First-principles data

Task: estimate the DFT (r2SCAN) result for Hf2V6SiGe3 (C2).
Answer: ⟨d⟩ from the V site to its 15 NNs 2.958 angstrom